At the PBE level, P-gold monobromide shows an effective mass of electrons of 0.73 m₀.

According to r2SCAN, a sheet of InS (-0.5% biaxial strain in its plane) has an effective mass of electrons of 0.38 m₀.

According to LDA, monoclinic AlIn₂N₄Y [Cm] has an effective mass of electrons of 0.14 m₀.

According to WC, rhombohedral ordered PbS₀.₇₅Se₀.₁₂₅Te₀.₁₂₅ [R3̄m] (uniaxial strain ∥ [0001]: -0.5%) (remark: doubtful) has an effective mass of electrons of 0.12 m₀.

At the PBE level, In3ScO6 [R3] shows an effective mass of electrons of 0.25 m₀.

According to PBE+D3(BJ), monoclinic ordered MoSeTe₀.₂₅S₀.₇₅ [Cm] (remark: doubtful) has an effective mass of electrons of 0.59 m₀.

At the r2SCAN+rVV10 level, Pb3TiZr2O9 [Cmmm] (at 12 GPa) shows an effective mass of electrons of 0.85 m₀.

According to r2SCAN, tetragonal sodium indium tungstate [I4̄] has an effective mass of electrons of 0.87 m₀.